Simulation summary

formula, space group, case, functional, remark, result
Tl2NbBr4I2, I4/mmm, -, DFT-LDA, doubtful: it includes the strain energy of another functional's geometry, enthalpy of formation -0.97 eV atom⁻¹
monoclinic Cu2In2S3Te, C2, at 3 GPa, HSE06 hybrid DFT, -, length of lattice vector a 12.68 angstrom; unit-cell parameter b 5.653 angstrom; cell length c 5.629 angstrom; volumetric mass density 5.337 g/cm3; average nearest-neighbor distance 2.378 angstrom; shortest In nearest-neighbour distance 2.462 angstrom
VRuCoPt, Pmmm, -, AM05, -, "near-Fermi-level density of states (DOS, window half-width ≈ 0.2 eV) 0.680 states/eV per atom; average Fermi velocity 3.864 10⁵ m/s"
monoclinic K4AuCuAsP, Cm, -, PET-OMat-S (machine-learned potential), -, average volume per atom 28.6 Å³/atom
rhombohedral CdInAsTe, R3m, -, DFT-LDA, without LO-TO splitting, top zone-centre optical mode 218 1/cm
rhombohedral ordered Sn0.5Ge0.5Se, R-3m, -, r2SCAN meta-GGA, -, enthalpy of formation -0.26 eV atom⁻¹
orthorhombic In5Sb3S3, Pmm2, -, HSE06 hybrid DFT, -, E_onset (α = 10 μm⁻¹) 2.034 eV; spectral reflectance at 589 nm 30.88 %; refractive index at 589 nm 3.412; optical extinction coefficient at a wavelength of 589 nm 0.529; refractive index at 193 nm 1.224; optical extinction coefficient at a wavelength of 193 nm 2.042
C8H12O4, P-1, at 8 GPa, TASK, -, electron band mass 2.56 m_0
rhombohedral LuSiO, R-3m, -, SevenNet-0 (machine-learned potential), -, lowest q = 0 optical phonon frequency ν_opt (minus sign if imaginary) 84.21 1/cm
Li10SiP2Se12, P42mc, -, HISS, -, "calculated direct gap Eg,dir 2.995 eV"
trigonal ordered Sn0.5Ge0.5Pb2, P-3m1, at 2 GPa, r2SCAN meta-GGA, -, length of lattice vector a 4.588 angstrom; cell length c 23.34 angstrom; volumetric mass density 7.964 g/cm3; average nearest-neighbor distance 2.814 angstrom; shortest Pb nearest-neighbour distance 2.714 angstrom; maximum distance from Pb to its first-shell neighbors 2.924 angstrom
monoclinic KLiZn3O4, Cm, +1.5% biaxial strain in the (001) plane, r2SCAN meta-GGA, -, directionally averaged hole effective mass (harmonic mean) 1.052 m_0; ΔE vs. the undeformed cell 2.115 meV atom⁻¹; mean biaxial stress (tension positive) 1.928 GPa
GaSeBr7, Pc, "+2% uniaxial strain along [100], other dimensions held", GW (G0W0@PBEsol), -, "calculated direct gap Eg,dir 3.848 eV"
tetragonal MnFeNi4Ga2, P4/mmm, +1% uniaxial strain along [001], r2SCAN meta-GGA, -, net magnetization 1.11 μ_B/atom
monoclinic Si2H7NS, Cc, "+1.5% biaxial strain in the (001) plane, other dimensions held", DFT-LDA, -, "calculated direct gap Eg,dir 2.839 eV"
rhombohedral SrSc2FeO6, R-3, -, r2SCAN meta-GGA, -, average volume per atom 12.5 Å³/atom